DFT results

* tetragonal ZnIr2KGe2 (P4/nmm, #129): r²SCAN+rVV10 cell volume per atom 22 Å³/atom